| crystal | space group | theory | calculated min. direct gap [eV] |
|---|---|---|---|
| beryllium aluminum oxide (Be₂Al₂O₅) | C2/c | r2SCAN meta-GGA | 7.29 |